Calculated properties

When a surface Si atom (bonded to 4 Si; 1.5 Å below the surface's top heavy atom; one of 8 alike) of bare Si(100), with buckled dimers (p(2×2)) is calculated with PBEsol ΔSCF on r2SCAN+rVV10 geometries, the core-level Si 2p3/2 binding energy (from the vacuum level, calibrated to one measured line) is 104.37 eV and the core-level Si 2p3/2 binding-energy shift (relative to the substrate's own line) is 0.03 eV.